hydroxylated α-Al2O3 (0001) with a bridging OH density of 15.3 nm⁻², reaction O-SiH3* + H2O → O-SiH2(OH)* + H2 (co-reactant's ligand exchange; following O-H* + SiH3(NiPr2) → O-SiH3* + HNiPr2; the grafted Si is bonded to one O of the surface), simulation cell of area 1.37 nm² | HSE06-D3(BJ)//r2SCAN+rVV10 | lowest unoccupied level of the slab (after the step, with any gaseous product gone, relative to vacuum): -0.89 eV
amorphous In-Ga-Zn oxide (In:Ga:Zn = 1:4:1), O atom (bonded to 3 Ga; 2.80 Å from the defect) at an O vacancy (charge 0; the missing O was bonded to 1 In and 2 Ga; nearest metals Ga at 1.3 Å, In at 1.9 Å, Ga at 2.0 Å, Zn at 3.3 Å and Ga at 3.4 Å) | HSE06 on r2SCAN geometries (remark: such values missed their lab check; a learned potential made the glass) | quadrupole coupling C_Q of ¹⁷O: 5.05 MHz